Computed values

interstitial O near the interface of orthorhombic Hf0.5Zr0.5O2(100) on amorphous Al2O3, 4.4 Å into the amorphous Al2O3 from interface 1, bonded to 3 Al at charge 0, bonded to 3 Al at charge -2, Fermi level at the VBM of orthorhombic Hf0.5Zr0.5O2, against O2 molecules by HSE06 (remark: one site in one model; the defect moves or rebonds away from this site; not checked against measurements) -> defect formation energy in charge state 0 0.68 eV
GaN(0001), with NH2 on three in four of the top Ga atoms and NH3 on the rest, O atom (in C2H3O2, which has no bond to the surface; bonded to C; accepting 2 H bonds from N; one of 2 alike) of reacted acetic acid (split into C2H3O2 (with no bond to the surface) and H (on N)), coverage 0.95 per nm² by r2SCAN ΔSCF on r2SCAN+rVV10 geometries (remark: not checked against measurements; the slab has an unscreened polarization field; other products may be lower) -> O 1s binding energy shift relative to O bonded to C in gas-phase AcOH -3.45 eV, initial-state component of the O 1s binding energy shift with respect to O bound to C in gaseous AcOH -1.74 eV, screening contribution to the O 1s binding energy shift with respect to O bound to C in gaseous AcOH -1.71 eV
AlN(10-10) (clean surface), reaction SiH2Cl2(g) → SiH2Cl* + Cl* (dissociative adsorption; SiH2Cl goes to the N atom and Cl to the Al atom) at two bonded surface atoms (bare Al and bare N), 1.23 nm² surface cell by r2SCAN+rVV10 -> ZPE correction to the pre-reaction adsorption energy 0.05 eV
Ir_4/m-WO₃(001) (clean surface), most stable structure that is 3D or stands on the surface by r2SCAN+rVV10 -> minimum Ir-Ir interatomic distance in the cluster 2.36 Å, shortest adsorbate–O(surface) distance 1.87 Å, Σq_Bader over the cluster atoms 1.17 e, sum of the Hirshfeld spin moments of the cluster atoms 1.1 Bohr magnetons, energy to detach the cluster from the support with its shape held frozen (positive if bound) 7.11 eV